compound; system; method; remark; result
bare Cu(100); ordered monolayer of the phosphonic acid C8H19O3P (R-PO(OH)2 → RPO3H* + ½ H2, R = octyl), 3.94 molecules per nm², 1 per cell; rev-vdW-DF2; -; "number of gauche bonds in the tails 0 per cell; mean number of bonds to the surface 3 per molecule; mean bond length from the molecule's O to the surface's Cu 2.12 Å"
amorphous oxide of Ga and Zn in the atomic ratio 5:1; "Ga atom (neighbours O at 1.82, 1.83, 1.88 and 2.03 Å; nearest metal Ga at 2.73 Å; 1.92 Å from the defect) at an O vacancy (charge +2; the missing O was bonded to 3 Ga and 1 Zn; nearest metals Ga at 1.9 Å, Zn at 2.4 Å, Ga at 2.4 Å, Ga at 2.5 Å and Ga at 3.2 Å)"; HSE06 on r2SCAN geometries; "such values missed their lab check; a learned potential made the glass"; "quadrupole coupling C_Q of ⁷¹Ga 42.5 MHz; field-gradient asymmetry η 0.26"
reaction SiCH3* → CH3* + Si* on Si-terminated C49-TiSi2(021) (axes a < c < b); -; r2SCAN+rVV10//rev-vdW-DF2; not checked against measurements; reaction energy (each species adsorbed separately) -0.02 eV
extra copper atom in CH2-bridged organosilicate glass (SiCOH) with a CH2 bridge fraction of 0.25; charge 0, mean over cells; r²SCAN; "not checked against measurements; the glass is a bond-switching model; a saddle is unconfirmed"; barrier to migrate 10 Å from its lowest site 0.96 eV